Calculated properties

low-density a-InGaZnO$_4$ (ρ = 5.24 g/cm³), O atom (bonded to 1 In and 2 Ga; 3.58 Å from the defect) at interstitial H (charge +1; as a hydroxyl; nearest metals In at 2.6 Å, Zn at 2.6 Å, Ga at 2.7 Å, In at 2.8 Å and Zn at 2.8 Å) by LAK on r2SCAN geometries (remark: such values missed their lab check; a learned potential made the glass) → C_Q (e²qQ/h) of ¹⁷O 4.11 MHz